crystal & symmetry & functional & ν of the strongest IR band [1/cm] & intensity of the strongest infrared line [km/mol] & total infrared intensity [km/mol] & ωLO,max [1/cm] \\
\hline
Ba2AlMoO6 & I4/mmm & r²SCAN+U and HSE06 & 278 & 5884 & 12202 & 723 \\
Rb2SnAs2 & Ibam, #72 & r²SCAN+rVV10 and r²SCAN & 184 & 428 & 712 & 234 \\
CaZnOS & P63mc & r2SCAN meta-GGA & 364 & 707 & 2010 & 619 \\
Ba2NdMoO6 & P-1, #2 & r²SCAN+U and HSE06 & 516 & 2401 & 13356 & 733 \\
Cu2InGaO4 & P-3m1, #164 & r2SCAN meta-GGA & 399 & 1432 & 3849 & 734 \\
Cs2AgNbS4 & Fddd, #70 & r²SCAN+rVV10 and r²SCAN & 414 & 495 & 1233 & 440 \\
Li2O2 & C2/m, #12 & r2SCAN meta-GGA & 474 & 454 & 1218 & 707 \\
CoNb2O6 & Pbcn & r²SCAN+U and HSE06 & 664 & 1783 & 12075 & 879 \\